Calculated properties

With PBEsol, we obtain for lithium at an interstitial site (Liᵢ) in β-Si₃N₄ (charge state +1) (remark: rough, as an atom is too loosely held to be harmonic) a spring constant along the Li–N axis for each of the 6 nearest N atoms of -0.8 eV/Å².